Simulation summary

compound	space group	system	method	result
Zr5Zn	P4/mmm	In at the Zn position, 11.1% In substitution	r²SCAN	density of states within about 0.4 eV of the Fermi level 1.120 states/eV per atom
WS2O	P6/mmm	-	PBEsol	energy of formation -0.77 eV/atom